Calculated properties

* Au/amorphous HfO2: r²SCAN with HSE06 band edges (remark: a learned potential made the glass; doubtful) Schottky barrier Φp 2.948 eV
* crystalline Nb3W/amorphous Al2O3: r²SCAN with HSE06 band edges (remark: a learned potential made the glass; doubtful) Schottky barrier Φp 4.39 eV
* amorphous Sc0.8Ba0.2O1.4/4H-SiC: r²SCAN with hybrid band edges (remark: a learned potential made the glass) ΔEv (barrier for holes) 1.916 eV
* crystalline Pt3Hf/amorphous HfSiO4, with 7 O/nm² at the interface: r²SCAN with HSE06 band edges (remark: a learned potential made the glass; doubtful) Schottky barrier Φp 3.116 eV
* crystalline Pt3Ti/amorphous ZrO2, with 7 O/nm² at the interface: r²SCAN with HSE06 band edges (remark: a learned potential made the glass; doubtful) Schottky barrier Φp 2.564 eV
* crystalline W3Al/amorphous HfSiO4: r²SCAN with HSE06 band edges (remark: a learned potential made the glass; doubtful) Schottky barrier Φp 4.126 eV
* crystalline HfMoN2/amorphous HfO2, with 4.5 O/nm² at the interface: r²SCAN with HSE06 band edges (remark: a learned potential made the glass; doubtful) Schottky barrier Φp 3.338 eV
* amorphous Ca0.7Al0.3O1.15/4H-SiC: r²SCAN with hybrid band edges (remark: a learned potential made the glass) ΔEv (barrier for holes) 2.322 eV